DFT results

## SiC in P6$_{3}$mc, substitutional Mg on the Si site at the Si-core 90° Shockley partial in the basal plane, 4H polytype, Burgers vector 1/3⟨1-100⟩, line along ⟨11-20⟩, glide plane (0001), core structure: glide set, with the double-period reconstruction, one defect per 12.3 Å of line
r²SCAN results
shortest interatomic distance to Mg at the core in charge state 0: 2.04 Å
Löwdin charge on Mg at the dislocation core in charge state 0: 1.57 e
separation between the most favourable binding site and the centre of the dislocation core in charge state 0: 0.6 Å
excess Voronoi volume, in the undecorated dislocation core, of the lowest-energy site for defect charge 0: 11.1 %

## GaN in P6$_{3}$mc, Mg substituting for Ga at an a-type threading edge dislocation (TED), Burgers vector 1/3⟨11-20⟩, line along [0001], glide plane (1-100), core structure: 8 ring, one defect per 10.4 Å of line
r²SCAN results
shortest interatomic distance to Mg at the core in charge state -1: 2.10 Å
Löwdin charge on Mg at the dislocation core in charge state -1: 1.61 e
separation between the most favourable binding site and the centre of the dislocation core in charge state -1: 2.4 Å
excess Voronoi volume, in the undecorated dislocation core, of the lowest-energy site for defect charge -1: 15.6 %